First-principles data

With HSE06 on r2SCAN geometries, we obtain for an interstitial Mg atom in low-density a-SiO2 (q = 0, average of the lowest-energy sites of the cells) (remark: not checked against measurements; the glass is a bond-switching model) a dissolution energy with respect to a free Mg atom of -1.00 eV.

Calculations on interstitially incorporated Li in amorphous AlN (q = +1, midgap Fermi level, mean over the most stable site in each supercell) with HSE06 on r2SCAN geometries (remark: not checked against measurements; a learned potential made the glass) yield a dissolution energy with respect to a free Li atom of -2.52 eV.

Calculations on a Pd-on-Si substitution in NiSi in Pnma, #62 with RPBE on r2SCAN geometries (remark: not checked against measurements; may not be converged with the cell's size) yield a solution energy of Pd relative to bulk Pd and bulk Si of 1.02 eV.

Calculations on interstitially incorporated Ru in amorphous HfAl2O5 (q = +1, midgap Fermi level, mean over the most stable site in each supercell) with DD-PBE0 on r2SCAN geometries (remark: not checked against measurements; a learned potential made the glass; the glass settled further in some cells) yield a dissolution energy with respect to a free Ru atom of -2.63 eV.

Calculations on one H2 molecule in SiOₓ (amorphous, x = 1.75, cell formula Si40O70) (lowest-energy site in one cell, centered 3.04 Å from the nearest atom of the pristine glass, shortest contact H–O 2.78 Å) with PBE0-D3(BJ) on r2SCAN+rVV10 geometries (remark: not checked against measurements; the glass is a bond-switching model) yield a solution energy (relative to the free gas, negative if bound) of -0.15 eV.

Calculations on a substitutional W dopant in Hf in P6_3/mmc, #194 with optB86b-vdW on r2SCAN geometries (remark: not checked against measurements) yield a solution energy of W relative to bulk W of 1.29 eV.

Calculations on N trapped at a vacancy of Au in AuAl2 in Fm-3m (N next to 4 Al, including the vacancy's formation, N taken from N2 gas, removed Au referred to the pure element) with PBEsol on rescaled r2SCAN geometries (remark: not checked against measurements) yield a solution energy without ZPE correction of 1.93 eV and a solution energy E_sol with r²SCAN ZPE of 1.93 eV.

With r2SCAN+rVV10 on rescaled r2SCAN geometries, we obtain for fluorine trapped by the iridium vacancy in IrO2 in P4_2/mnm, #136 (F next to 2 Ir and 1 O, host O displaced off the lattice sites, including the vacancy's formation, F taken from HF with release of H2, removed Ir referred to the pure element) (remark: not checked against measurements) a solution energy without ZPE correction of 7.21 eV and a solution energy E_sol with r²SCAN ZPE of 7.16 eV.

With PBEsol on r2SCAN geometries, we obtain for interstitially incorporated Ca in amorphous Si4O5N2 (q = +1, midgap Fermi level, mean over the most stable site in each supercell) (remark: not checked against measurements; a learned potential made the glass) a solution energy referenced to bulk Ca of -1.47 eV and a dissolution energy with respect to a free Ca atom of -3.58 eV.

With r2SCAN+rVV10 on r2SCAN geometries, we obtain for a single Ga impurity atom in a borosilicate glass of composition four B to 15 Si (q = 0, average of the lowest-energy sites of the cells) (remark: not checked against measurements; the glass is a bond-switching model) a solution energy referenced to bulk Ga of 2.35 eV and a dissolution energy with respect to a free Ga atom of -0.68 eV.

Calculations on interstitially incorporated In in amorphous SiO2 (q = +2, midgap Fermi level, mean over the most stable site in each supercell) with PBEsol on r2SCAN geometries (remark: not checked against measurements; a learned potential made the glass) yield a solution energy referenced to bulk In of 3.76 eV and a dissolution energy with respect to a free In atom of 1.04 eV.

Calculations on interstitial F in Al in Fm-3m, #225 (ground-state configuration, F adjacent to 4 Al, F2 gas as the F reservoir) with RPBE on rescaled r2SCAN geometries (remark: not checked against measurements) yield a solution energy without ZPE correction of -1.74 eV and a solution energy E_sol with r²SCAN ZPE of -1.73 eV.

Calculations on Ni on Si's site in CoSi2 in Fm-3m with DFT (r2SCAN) (remark: not checked against measurements) yield a solution energy of Ni relative to bulk Ni and bulk Si of 1.19 eV.

Calculations on boron trapped by the copper vacancy in CuAl2 in I4/mcm, #140 (B coordinated by 2 Cu and 8 Al, vacancy formation energy included, B referenced to α-rhombohedral boron and removed Cu to elemental Cu) with RPBE on rescaled r2SCAN geometries (remark: not checked against measurements) yield a solution energy without ZPE correction of 1.56 eV.

With PBEsol on r2SCAN geometries, we obtain for an extra Mg atom in hydrogenated amorphous silicon nitride (SiN:H) with 20% H (charge +2, Fermi level at mid-gap, mean over cells' lowest sites) (remark: not checked against measurements; the glass is a bond-switching model; the guest binds to a flaw of the glass in some cells) a solution energy referenced to bulk Mg of 0.13 eV and a dissolution energy with respect to a free Mg atom of -1.58 eV.

With RPBE on r2SCAN geometries, we obtain for an Al-on-Si substitution in Ti5Si3 in P6_3/mcm, #193 (remark: not checked against measurements) a solution energy of Al relative to bulk Al and bulk Si of 1.29 eV.

Calculations on interstitially incorporated Cu in amorphous GeSe (q = 0, average of the lowest-energy sites of the cells) with r2SCAN+rVV10 on r2SCAN geometries (remark: not checked against measurements; a learned potential made the glass; charge or spin leaves the guest in some cells; an electronic state is unsure) yield a solution energy referenced to bulk Cu of 0.11 eV and a dissolution energy with respect to a free Cu atom of -4.02 eV.

Calculations on Mn on N's site in WN in Pm-3m with RPBE on r2SCAN geometries (remark: not checked against measurements) yield an E_sol(Mn) vs. bulk Mn and N2 of 1.33 eV.

With PBEsol on r2SCAN geometries, we obtain for Ge interstitial in hydrogenated amorphous silicon nitride (a-SiN:H, 20 at.% H) (q = +2, midgap Fermi level, mean over the most stable site in each supercell) (remark: not checked against measurements; the glass is a bond-switching model; the guest binds to a flaw of the glass in some cells) a solution energy referenced to bulk Ge of 2.80 eV and a dissolution energy with respect to a free Ge atom of -1.35 eV.

Calculations on one HF molecule in phosphosilicate glass (PSG) with P:Si = 1:8 (Si32P4O74 model) (lowest-energy site in one cell, centered 2.25 Å from the nearest atom of the pristine glass, shortest contact H–O 1.48 Å) with rev-vdW-DF2 on r2SCAN+rVV10 geometries (remark: not checked against measurements; the glass is a bond-switching model) yield a solution energy (relative to the free gas, negative if bound) of -0.66 eV.

Calculations on one HCl molecule in methyl-terminated OSG (SiCOH) with Me/Si ≈ 0.67 (Si27C18O45H54 cell) (lowest-energy site in one cell, centered 2.92 Å from the nearest atom of the pristine glass, shortest contact H–O 1.91 Å) with r2SCAN on r2SCAN+rVV10 geometries (remark: not checked against measurements; the glass is a bond-switching model) yield a solution energy (relative to the free gas, negative if bound) of -0.24 eV.

With HSE06 on r2SCAN geometries, we obtain for an added Co atom in a-SiCN:H (H content 39 at.%) (q = 0, average of the lowest-energy sites of the cells) (remark: not checked against measurements; the glass is a bond-switching model) a dissolution energy with respect to a free Co atom of -1.71 eV.

With PBE0-D3(BJ) on r2SCAN+rVV10 geometries, we obtain for one Ne atom in amorphous SiBCN with 8 at.% H (Si28B24N54C8H10 model) (lowest-energy site in one cell, centered 2.4 Å from the nearest atom of the pristine glass, shortest contact Ne–H 2.42 Å) (remark: not checked against measurements; the glass is a bond-switching model) a solution energy (relative to the free gas, negative if bound) of -0.08 eV.

With PBEsol on rescaled r2SCAN geometries, we obtain for interstitial S in Pd in Fm-3m (most stable site, S next to 6 Pd, S taken from S2 gas) (remark: not checked against measurements; run without spin, though r2SCAN would give the crystal moments) a solution energy without ZPE correction of -0.56 eV and a solution energy E_sol with r²SCAN ZPE of -0.51 eV.